Crystal	Case	Functional	Highest occupied orbital eigenvalue ε_H at 0.35 Å [eV]	Highest occupied orbital eigenvalue ε_H at 0.4 Å [eV]	Highest occupied orbital eigenvalue ε_H at 0.45 Å [eV]	Highest occupied orbital eigenvalue ε_H at 0.5 Å [eV]	Highest occupied orbital eigenvalue ε_H at 0.6 Å [eV]	Highest occupied orbital eigenvalue ε_H at 0.7 Å [eV]
an isolated pair of neutral Cu and Hg atoms	lowest electronic state found	scalar-relativistic r²SCAN	-3.64	-3.66	-3.71	-3.32	-3.33	-3.95